At the BSE on r²SCAN level, chlorotrifluoromethane (Cmc2_1) shows a X-ray linear dichroism (XLD) at the carbon K edge of 20.80 Mb and an energy of the first C K-edge peak below the conduction band minimum (BSE) of 6.9 eV.